First-principles data

- Ge, at 1.5 GPa: PET-OMAD-S (machine-learned potential) VRH shear modulus G 39.00 GPa, Hill-averaged Young's modulus 98.84 GPa, elastic tensor component C11 107.7 GPa, elastic tensor component C12 52.24 GPa, elastic tensor component C44 49.05 GPa, isotropic Poisson ratio (VRH) 0.267 [measured: Ge (Fd-3m): Young's modulus 131.6 GPa (isotropic aggregate from single-crystal elastic data); Ge (Fd-3m) at ambient pressure: shear modulus 52 GPa (300 K); Ge (cubic, Fd-3m) at ambient pressure: C11 128.9 GPa (single crystal), C12 48 GPa (single crystal, 298 K), C44 67 GPa (single crystal, 298 K, adiabatic); Ge (diamond, Fd-3m) at ambient pressure: Poisson's ratio 0.27 (300 K)]